In_{Zn} (site 4 of 4) in HgZn2Se3 (P3m1) (1 out of 12) was studied in r2SCAN+rVV10 (remark: doubtful), where its energy of substitution equals 1.07 eV.
The (100) surface plane of GdScGe (I4/mmm) (t_film = 4.2 Å) was studied in HSE12s, where its theoretical VBM–CBM gap equals 0.00 eV.